DFT (r2SCAN) predicts that tetragonal WVSi$_{4}$ in P4/nmm, tetragonal has an electron-phonon resistivity at 300 K of 18 micro-ohm cm.
DFT (r2SCAN) gives Y2PTe in R-3m an electron-phonon resistivity at 300 K of 26 micro-ohm cm.
DFT (PBEsol) gives La2LuNi2 in Cmmm an electron-phonon resistivity at 300 K of 68 micro-ohm cm.
DFT (r2SCAN) gives rhombohedral SrCaAuGa in R3m, rhombohedral an electron-phonon resistivity at 300 K of 31 micro-ohm cm.
DFT (r2SCAN) predicts that tetragonal TiNi$_{6}$In in P4/mmm, tetragonal has an electron-phonon resistivity at 300 K of 18 micro-ohm cm.
DFT (PBEsol) gives orthorhombic YCu$_{3}$Ga$_{2}$ in Cmmm, orthorhombic an electron-phonon resistivity at 300 K of 13 micro-ohm cm.
DFT (PBEsol) predicts that orthorhombic Ru$_{3}$RhAl$_{4}$ in Cmmm, orthorhombic has an electron-phonon resistivity at 300 K of 9 micro-ohm cm.
DFT (PBEsol) gives hexagonal WSn in P6/mmm, hexagonal (keeping the VSn lattice) an electron-phonon resistivity at 300 K of 15 micro-ohm cm.
DFT (r2SCAN) gives rhombohedral Nb$_{6}$C$_{3}$N in R3, rhombohedral an electron-phonon resistivity at 300 K of 89 micro-ohm cm.
DFT (PBEsol) predicts that hexagonal AuRh$_{3}$ in P$\bar{6}$m2, hexagonal (keeping the IrRh$_{3}$ lattice) has an electron-phonon resistivity at 300 K of 15 micro-ohm cm.
DFT (PBEsol) predicts that tetragonal Mo$_{2}$IrNi in I4/mmm, tetragonal has an electron-phonon resistivity at 300 K of 27 micro-ohm cm.
DFT (r2SCAN) gives TaNb5C3 in R3 an electron-phonon resistivity at 300 K of 21 micro-ohm cm.
DFT (PBEsol) gives hexagonal YCdSi in P$\bar{6}$2m, hexagonal (keeping the YAgSi lattice) an electron-phonon resistivity at 300 K of 72 micro-ohm cm.
DFT (r2SCAN) predicts that orthorhombic Nb$_{4}$CN$_{3}$ in Cmm2, orthorhombic has an electron-phonon resistivity at 300 K of 21 micro-ohm cm.
DFT (r2SCAN) predicts that orthorhombic PtAlO$_{4}$ in Cmmm, orthorhombic has an electron-phonon resistivity at 300 K of 12 micro-ohm cm.
DFT (r2SCAN) predicts that tetragonal LaNiZnGe$_{2}$ in I$\bar{4}$m2, tetragonal has an electron-phonon resistivity at 300 K of 27 micro-ohm cm.
DFT (PBEsol) gives W2CuRh in Pmm2 an electron-phonon resistivity at 300 K of 22 micro-ohm cm.
DFT (PBEsol) predicts that tetragonal W$_{2}$CuAl$_{5}$ in P4/mmm, tetragonal (remark: doubtful) has an electron-phonon resistivity at 300 K of 25 micro-ohm cm.
DFT (PBEsol) gives tetragonal AgGaAl$_{5}$ in P4/mmm, tetragonal an electron-phonon resistivity at 300 K of 9 micro-ohm cm.
DFT (r2SCAN) gives ScZnNiIn in F-43m an electron-phonon resistivity at 300 K of 26 micro-ohm cm.
DFT (r2SCAN) gives trigonal HfNb$_{3}$C$_{2}$N$_{2}$ in P3m1, trigonal an electron-phonon resistivity at 300 K of 71 micro-ohm cm.
DFT (PBEsol) gives TiMo3 in Fm-3m an electron-phonon resistivity at 300 K of 7 micro-ohm cm.
DFT (PBEsol) gives ZrRuNiMg in F-43m an electron-phonon resistivity at 300 K of 18 micro-ohm cm.
DFT (PBEsol) gives orthorhombic La$_{2}$NiCu in Amm2, orthorhombic an electron-phonon resistivity at 300 K of 90 micro-ohm cm.